First-principles data

a parallel bilayer of H-WTe2 on PtS2 in AbC BcB stacking, sites lettered from the bottom, anions in capitals, strained to a common lattice by HSE06-D3(BJ) on r2SCAN+rVV10 geometries (remark: not checked against measurements; sensitive to the layer spacing, which this method didn't relax) => energy relative to AbC AbA stacking -11.40 meV per unit cell
parallel bilayer of H-WTe2 on SnS2 in AbC CaC stacking, sites lettered from the bottom, anions in capitals, strained to a common lattice by LDA (remark: not checked against measurements; rough, as the gap is nearly or fully closed) => energy relative to AbC AbA stacking 79.56 meV per unit cell, distance from the top atomic plane of the lower layer to the bottom atomic plane of the upper layer 3.863 angstrom, electrostatic potential step Δφ across the slab (vacuum above minus below) 290.7 mV